Calculated properties

Crystal & Space group & Method & Remark & Result \\
\hline
ScAgGa & Imm2 & r²SCAN & - & stiffness coefficient c$_{11}$ 185 GPa; stiffness coefficient c$_{12}$ 51.8 GPa; stiffness coefficient c$_{13}$ 72.9 GPa; stiffness coefficient c$_{22}$ 131 GPa; stiffness coefficient c$_{23}$ 55.9 GPa; stiffness coefficient c$_{33}$ 182 GPa \\
ZrPdZn$_{2}$ & Pmmn & r²SCAN & metallic, and in good metals electrons carry most of the heat & bulk modulus divided by modulus of rigidity 3.07; speed of sound (longitudinal) 4.57 km/s; shear-wave speed c$_{s}$ 2.18 km/s; average acoustic velocity 2.45 km/s; T$_{D}$ 290 K; κ$_{ph}$,min 0.79 W/m·K \\
BaPdAl$_{3}$ & I4mm & r²SCAN & - & imaginary part of the interband dielectric function at 3 eV 9.1; imaginary part of the interband dielectric function at 5 eV 6.4 \\
BiRhO$_{3}$ & R3c & r²SCAN & - & bulk modulus B$_{0}$ 146 GPa \\
YCo$_{4}$In$_{6}$ & C2 & r²SCAN & - & total magnetic moment per atom 0.0 Bohr magnetons per atom \\
GaN & - & r²SCAN & - & average Ga Bader charge 1.66 e; average N Bader charge -1.66 e \\
C17H14Cl2O4 & P-1 & r2SCAN+rVV10 shifted to the HSE06 gap & - & refractive index in the long-wavelength limit 1.73; electronic dielectric constant 2.99; index of refraction n for 589 nm light 1.76; long-wavelength Δn 0.157; birefringence value (Δn) at λ = 589 nm 0.176; Abbe number V$_{d}$ 29 \\
Ag$_{4}$Au$_{2}$In & C2/m & r²SCAN & - & computed band gap E$_{g}$ 0.0 eV \\